First-principles data

- NiAl (10-10) (space group R-3m, No. 166), 5.5 Å thick film: MACE-MPA-0 (machine-learned potential) specific surface energy 1.62 J/m^2